DFT results

Compound	Symmetry	Method	Calculated G0W0+SOC direct band gap [eV]	Calculated minimum direct gap minus fundamental gap from G0W0 with spin-orbit coupling [eV]
HgSO4	Pmn21, #31	G₀W₀@r2SCAN (with r2SCAN's spin-orbit coupling added)	4.43	0.55
Bi2P4O13	C2/c	G₀W₀@r2SCAN (with r2SCAN's spin-orbit coupling added)	6.58	0.05